Calculated properties

| formula | space group | case | experiment | method | remark | result |
|---|---|---|---|---|---|---|
| GaB2Al3N6 | P31m | Hg substituting for B, 16.7% Hg | - | revPBE+D3 | doubtful: the moment doesn't fit the electron count, so bands are partly filled on this k-mesh | net spin moment of the cell 0.858 μB; largest spin moment on one atom 0.066 μB |
| Ta2NbWAl12 | Pmmm | Cd substituting for Al (site 1 of 6), 1 in 24 | - | DFT-PBEsol | - | density of states within about 0.4 eV of the Fermi level 0.199 states/eV per atom |
| CoNiSi2(010) surface | Pmc21 | 5.8 Å slab | - | DFT-PBEsol | - | mean distance to the nearest neighbour 2.210 Å; distance between the film's outermost nuclei 4.778 Å; shortest distance between two atoms 2.180 Å |
| NbSSe | R3m | free-standing 2D crystal, 1-layer slab | - | vdW-DF-cx | doubtful | work function 5.82 eV |
| ilmenite-type lithium niobate(10-11) surface | R-3 | 17.3 Å slab | LiNbO3 (R3c): electron affinity = 1.5 eV | HSE06@PBE | - | electron affinity 3.01 eV |
| SnGe3S2Se2 | Pm | - | - | HSE06@PBE | - | calculated band gap 1.50 eV |
| FeCoB2 | Pmn21 | Al_Fe defect, doped with 12.5% aluminum | - | DFT-PBE | - | density of states within about 0.4 eV of the Fermi level 0.554 states/eV per atom; spin polarisation near the Fermi level -24.07 %; net spin moment of the cell 3.093 μB; largest spin moment on one atom 1.082 μB |
| IrCoGeSi(001) surface | P21 | 9.4 Å slab | - | DFT-r2SCAN | - | density of states within about 0.2 eV of the Fermi level 0.677 states/eV per atom |